## Sc-In compound Sc5In3 in C2/m
DFT (PBEsol) results
minimum pair distance r_min around In sites: 2.927 Å